Calculated properties

Task: estimate the r²SCAN+rVV10 result for the band of the O-H stretch of weakly hydrogen-bonded OH bonded to Si (the higher in wavenumber of 2 such; 2 modes per cell) at the reacting site before the step O-HfCl3* + glycol → O-HfCl2(OCH2CH2OH)* + HCl (earlier: HfCl4 binds at O-H and loses Cl as HCl) on α-cristobalite SiO2(101) with 4.9 single silanols per nm² (1.6 nm² cell) (remark: such values missed their lab check in r2SCAN+rVV10).
Answer: harmonic vibrational frequency (intensity-weighted average) 3781 cm⁻¹ and harmonic band position after H → D exchange 2754 cm⁻¹